Simulation summary

Within MS2, cubic Li4Ag3NaS4 (No. 215) is found to have a conduction-band effective mass of 0.23 mₑ.
Within PBE, orthorhombic TiZrPb2O6 (No. 25) (-1% [001] uniaxial strain) (remark: doubtful) is found to have a reciprocal of the direction-averaged inverse hole effective mass of 0.568 mₑ.